At the DFT-PBEsol level, the (010) surface of In2Ga2AlP5 (Cm) (6.0 Å film) shows a theoretical electronic band gap of 0.45 eV. According to DFT-PBEsol, the (010) monoclinic In2GaAlP4 surface (Cm) (10.0 Å thin film) has a surface energy of 0.79 J/m². At the DFT-PBEsol level, In substituting for Al (11-fold site) in Ti2NbAl3 (P-3m1) (1 in 18) shows an a-axis lattice constant of 4.520 Å, a lattice constant c of 5.506 Å, a doped-site bond distance d_avg, averaged over the 11 nearest neighbours of 2.889 Å and an atomic volume change ΔΩ/Ω0 of 0.904 %. At the DFT-r2SCAN level, the neutral Be self-interstitial in orthorhombic Cd3BeS2Se2 (Cmm2) (32-atom supercell, referenced to the pure elements) shows an E_f of 2.06 eV. According to DFT-PBEsol, a Sb dopant on a Si site in β-MoSi2 (substituted fraction x = 1/18) has a ΔE_sub of 3.04 eV. According to r2SCAN+rVV10, CrTiHfN3 (Imm2) has a mean density of states in a window of roughly ±0.4 eV centred on EF of 0.327 states/eV per atom, a spin polarization near the Fermi level of -16.62 % and a maximum atom-resolved spin moment of 2.399 Bohr magnetons. According to DFT-PBEsol, Hg2ZnSTe2 (Imm2) (remark: doubtful) has a Voigt–Reuss–Hill shear modulus of 15.94 GPa, a VRH Young's modulus of 43.21 GPa, a ν_VRH of 0.356, a polycrystalline longitudinal elastic wave velocity vl of 3.146 km s⁻¹, a speed of sound (shear waves, polycrystal) of 1.489 km s⁻¹ and a Debye temperature from elastic constants of 162.3 K. According to DFT-PBEsol, InSn (C2/m) has a formation energy from the elements of 0.00 eV per atom. According to DFT-PBE, the (110) tetragonal TaW2Mo2 surface (I4/mmm) (6.8 Å thin film) has a work function Φ of 4.69 eV. According to HSE06@PBE, the (11-20) rhombohedral AgInGe2O6 surface (R-3) (7.8 Å thin film) has a theoretical electronic band gap of 2.52 eV. According to DFT-PBEsol, the (110) B2 MgAu surface (Pm-3m) (4.6 Å thin film) has a surface energy of 0.96 J/m². At the r2SCAN+D3(BJ) level, an atomically thin sheet of monoclinic In3GaSe4 (Pm) (2-layer) shows a hole effective mass mh* harmonically averaged over directions of 2.368 m_e.